Simulation summary

formula; space group; case; theory; remark; result
lead-tin yellow type I (Pb2SnO4); P4_2/mbc; -; HSE; -; computed smallest direct gap 3.31 eV
Zn4Ga7O4N7HF; Pmn21; (010) surface, atoms: as cut; r2SCAN+rVV10; -; "semilocal IP 9.18 eV; electron affinity (semilocal DFT) 7.60 eV"
RaB2O4; R-3; -; r2SCAN+rVV10; -; "G-modulus 14 GPa; elastic modulus 39 GPa"
ordered Pa2Se0.5S0.5; P4/nmm; -; r2SCAN+D4; the magnetic order is undecided; "maximum atomic magnetic moment μ_max 0.34 μ_B; μ_0M_s 0.00 T; absolute value of the spin polarization at E_F 0.00 %; energetic preference for ferromagnetism over the lowest-lying alternative ordering -1 meV per magnetic atom"
V4CuCa7O12; P3m1; -; HSE; -; "mass per unit volume 4.23 g/cm^3; formation energy ΔE_cp relative to the most competing phases 124 meV atom⁻¹"
AlW2Hf2C3; P6_3/mmc; -; r²SCAN; -; bulk elastic modulus 240 GPa
In2CsTe4; I422; -; r2SCAN+rVV10; -; formation energy from the elements -0.53 eV atom⁻¹
A15 V3Pt; Pm-3n; -; r²SCAN; -; "maximum atomic magnetic moment μ_max 0.71 μ_B; μ_0M_s 0.00 T; absolute value of the spin polarization at E_F 0.00 %; energetic preference for ferromagnetism over the lowest-lying alternative ordering -19 meV per magnetic atom"
ErTmAu2; P21/m; -; r²SCAN; -; volume per atom 22.7 Å^3/atom
Ba4Ga6O13; I-43m; -; r²SCAN; -; volume per atom 18.8 Å^3/atom
Au18Al17PS36; P-3m1; -; B3LYP; -; net magnetic moment μ 0.00 μB/atom
zinc metagermanate (ZnGeO3); Pbam; -; r2SCAN+rVV10; -; net magnetic moment μ 0.00 μB/atom